Crystal  Symmetry  Case  Theory  Remark  Surface energy [J/m²]
silver oxide (AgO2)  P4_2/mnm  (3 0 1) surface  r2SCAN meta-GGA  -  0.3
AgGaSi2P4  I-4  (1 0 1) surface  r2SCAN meta-GGA  may be polar  0.9
Na8Al4Ta3NbO20  P21/m  (010) surface, another cut  r2SCAN meta-GGA  may be polar  1.9
MnTiSiO5  P-1  (0 1 -1) surface  r²SCAN+U  -  1.1
lithium mercury tantalum sulfide (LiHgTaS4)  I-4  (1 0 1) surface  r²SCAN+rVV10  -  0.4
CoCu2Ga2  I4/mmm  (112) surface  r2SCAN meta-GGA  -  1.4
ordered WSe1.5S0.5  P-6m2  (0001) surface  r²SCAN+rVV10  -  0.2
cobalt nickel boride (Co3NiB2)  Pma2  (0 3 1) surface  r2SCAN meta-GGA  -  2.8
magnesium iron palladium oxide (MgFe2PdO6)  R3  (10-17) surface  r²SCAN+U  may be polar  1.6
MgSb2Se4  Pnma  (1 0 2) surface  r2SCAN meta-GGA  -  0.2
calcium molybdenum rhenium oxide (Ca2MoRe2O12)  C2/c  (1 0 -1) surface  r2SCAN meta-GGA  -  0.3
stumpflite (PtSb)  -  (10-11) surface  r2SCAN meta-GGA  -  0.8